First-principles data

| compound | space group | theory | result |
|---|---|---|---|
| MgTaGe | P4/nmm, tetragonal | PET-OMAD-S (machine-learned potential) | elastic constant C44 47.17 GPa; Poisson's ratio from the Hill-averaged bulk and shear moduli 0.296 |
| Ti₃Pt₄ | I4/mmm, tetragonal | MACE-MPA-0 (machine-learned potential) | elastic constant C44 85.26 GPa; Poisson's ratio from the Hill-averaged bulk and shear moduli 0.366 |
| Ga5AlP4As2 | P3m1 | GFN1-xTB (tight binding) | elastic constant C44 30.20 GPa; Poisson's ratio from the Hill-averaged bulk and shear moduli 0.279; calculated Vickers hardness (empirical relation) 4.518 GPa; longitudinal wave velocity of the polycrystalline aggregate 5.088 km s⁻¹; polycrystalline shear wave velocity 2.819 km s⁻¹; Debye temperature Θ_D from the average sound velocity 324.7 K |
| NaIBr2 | R-3m | SevenNet-l3i5 (machine-learned potential) | elastic constant C44 0.96 GPa; Poisson's ratio from the Hill-averaged bulk and shear moduli 0.405 |
| ZrPt₆Si₄ | P6̄m2, hexagonal | MACE-MPA-0 (machine-learned potential) | elastic constant C44 44.18 GPa; Poisson's ratio from the Hill-averaged bulk and shear moduli 0.407; longitudinal wave velocity of the polycrystalline aggregate 4.263 km s⁻¹; polycrystalline shear wave velocity 1.684 km s⁻¹; Debye temperature Θ_D from the average sound velocity 228.1 K |
| Mg₄SiGe | R3̄m, rhombohedral | PET-OMAD-S (machine-learned potential) | elastic constant C44 38.64 GPa; Poisson's ratio from the Hill-averaged bulk and shear moduli 0.196; longitudinal wave velocity of the polycrystalline aggregate 6.289 km s⁻¹; polycrystalline shear wave velocity 3.867 km s⁻¹; Debye temperature Θ_D from the average sound velocity 458.8 K |
| Y₂ScInN₄ | P4/mmm, tetragonal | GGA-PBEsol | elastic constant C44 123.7 GPa; Poisson's ratio from the Hill-averaged bulk and shear moduli 0.221; longitudinal wave velocity of the polycrystalline aggregate 7.389 km s⁻¹; polycrystalline shear wave velocity 4.421 km s⁻¹; Debye temperature Θ_D from the average sound velocity 616.1 K |
| Ti₄TaMo₃Al₂ | P4mm, tetragonal | MACE-MPA-0 (machine-learned potential) | elastic constant C44 38.53 GPa; Poisson's ratio from the Hill-averaged bulk and shear moduli 0.341; longitudinal wave velocity of the polycrystalline aggregate 5.432 km s⁻¹; polycrystalline shear wave velocity 2.667 km s⁻¹; Debye temperature Θ_D from the average sound velocity 351.1 K |
| TaW7 | P4/mmm | HSE | elastic constant C44 135.4 GPa; Poisson's ratio from the Hill-averaged bulk and shear moduli 0.292; longitudinal wave velocity of the polycrystalline aggregate 5.219 km s⁻¹; polycrystalline shear wave velocity 2.830 km s⁻¹; Debye temperature Θ_D from the average sound velocity 372.8 K |
| MoPtZn | P4mm, tetragonal | PET-OMAD-S (machine-learned potential) | elastic constant C44 96.88 GPa; Poisson's ratio from the Hill-averaged bulk and shear moduli 0.300; longitudinal wave velocity of the polycrystalline aggregate 4.722 km s⁻¹; polycrystalline shear wave velocity 2.523 km s⁻¹; Debye temperature Θ_D from the average sound velocity 344.2 K |
| InAlO₃ | R3̄, rhombohedral | PET-OMat-S (machine-learned potential) | elastic constant C44 81.61 GPa; Poisson's ratio from the Hill-averaged bulk and shear moduli 0.287; longitudinal wave velocity of the polycrystalline aggregate 7.240 km s⁻¹; polycrystalline shear wave velocity 3.956 km s⁻¹; Debye temperature Θ_D from the average sound velocity 592.7 K |
| VNi₂Si₂ | I4/mmm, tetragonal | HSE | elastic constant C44 71.91 GPa; largest local magnetic moment (spin contribution) 1.349 μB |
| CsRb₂KS₂ | P4̄m2, tetragonal | BLYP | elastic constant C44 4.42 GPa; maximum zone-centre vibrational frequency of the computational cell 163.6 cm-1; Poisson's ratio from the Hill-averaged bulk and shear moduli 0.306; longitudinal wave velocity of the polycrystalline aggregate 2.890 km s⁻¹; polycrystalline shear wave velocity 1.527 km s⁻¹; Debye temperature Θ_D from the average sound velocity 145.4 K |
| LiRuPdIn | F4̄3m, cubic | GGA-PBEsol | elastic constant C44 70.65 GPa; Poisson's ratio from the Hill-averaged bulk and shear moduli 0.343; longitudinal wave velocity of the polycrystalline aggregate 4.655 km s⁻¹; polycrystalline shear wave velocity 2.274 km s⁻¹; Debye temperature Θ_D from the average sound velocity 309.4 K |
| ScMo₂Si₂ | P4/mbm, tetragonal | PET-MAD-S 1.6 (machine-learned potential) | elastic constant C44 105.6 GPa; Poisson's ratio from the Hill-averaged bulk and shear moduli 0.256; longitudinal wave velocity of the polycrystalline aggregate 6.958 km s⁻¹; polycrystalline shear wave velocity 3.986 km s⁻¹; Debye temperature Θ_D from the average sound velocity 532.3 K |
| Ti₂VSn | P4/mmm, tetragonal | PET-OMat-S (machine-learned potential) | elastic constant C44 63.56 GPa; Poisson's ratio from the Hill-averaged bulk and shear moduli 0.313; longitudinal wave velocity of the polycrystalline aggregate 5.311 km s⁻¹; polycrystalline shear wave velocity 2.772 km s⁻¹; Debye temperature Θ_D from the average sound velocity 357.9 K |
| VFe2Ga | Fm-3m | GGA-PBEsol | elastic constant C44 140.4 GPa; Poisson's ratio from the Hill-averaged bulk and shear moduli 0.272; longitudinal wave velocity of the polycrystalline aggregate 7.045 km s⁻¹; polycrystalline shear wave velocity 3.942 km s⁻¹; Debye temperature Θ_D from the average sound velocity 583.1 K |
| InAlSe₃ | R32, rhombohedral | PET-OMAD-S (machine-learned potential) | elastic constant C44 21.35 GPa; Poisson's ratio from the Hill-averaged bulk and shear moduli 0.336; longitudinal wave velocity of the polycrystalline aggregate 4.414 km s⁻¹; polycrystalline shear wave velocity 2.196 km s⁻¹; Debye temperature Θ_D from the average sound velocity 258.5 K |
| LaCu₂Ga₃ | P6/mmm, hexagonal | PET-OMat-S (machine-learned potential) | elastic constant C44 55.31 GPa; Poisson's ratio from the Hill-averaged bulk and shear moduli 0.250; longitudinal wave velocity of the polycrystalline aggregate 4.468 km s⁻¹; polycrystalline shear wave velocity 2.580 km s⁻¹; Debye temperature Θ_D from the average sound velocity 327.3 K |
| YAl₃O₆ | R3̄, rhombohedral | MACE-MPA-0 (machine-learned potential) | elastic constant C44 66.61 GPa; maximum zone-centre vibrational frequency of the computational cell 689.5 cm-1; Poisson's ratio from the Hill-averaged bulk and shear moduli 0.260; longitudinal wave velocity of the polycrystalline aggregate 8.655 km s⁻¹; polycrystalline shear wave velocity 4.932 km s⁻¹; Debye temperature Θ_D from the average sound velocity 739.4 K |
| Zr₂InC | R3̄m, rhombohedral | MACE-MPA-0 (machine-learned potential) | elastic constant C44 46.40 GPa; Poisson's ratio from the Hill-averaged bulk and shear moduli 0.272; longitudinal wave velocity of the polycrystalline aggregate 5.239 km s⁻¹; polycrystalline shear wave velocity 2.934 km s⁻¹; Debye temperature Θ_D from the average sound velocity 368.1 K |
| LaLuP2 | P4/mmm | PET-MAD-S 1.6 (machine-learned potential) | elastic constant C44 41.73 GPa; Poisson's ratio from the Hill-averaged bulk and shear moduli 0.230; longitudinal wave velocity of the polycrystalline aggregate 4.992 km s⁻¹; polycrystalline shear wave velocity 2.955 km s⁻¹; Debye temperature Θ_D from the average sound velocity 336.0 K |
| MgZrCuAg | F4̄3m, cubic | HSE | elastic constant C44 58.46 GPa; Poisson's ratio from the Hill-averaged bulk and shear moduli 0.311; longitudinal wave velocity of the polycrystalline aggregate 4.800 km s⁻¹; polycrystalline shear wave velocity 2.515 km s⁻¹; Debye temperature Θ_D from the average sound velocity 321.1 K |
| InGa₃Sb₄ | P3m1, trigonal | PET-MAD-S 1.6 (machine-learned potential) | elastic constant C44 21.93 GPa; Poisson's ratio from the Hill-averaged bulk and shear moduli 0.256; calculated Vickers hardness (empirical relation) 4.080 GPa; longitudinal wave velocity of the polycrystalline aggregate 3.857 km s⁻¹; polycrystalline shear wave velocity 2.210 km s⁻¹; Debye temperature Θ_D from the average sound velocity 234.1 K |